{"formula": "V2RhO5F", "sg": "Pmn2_1, No. 31", "xc": "r²SCAN", "ρ [g/cm³]": 5.45, "cohesive energy [eV atom⁻¹]": 5.55, "total DOS at the Fermi energy [per eV per atom]": 0.077}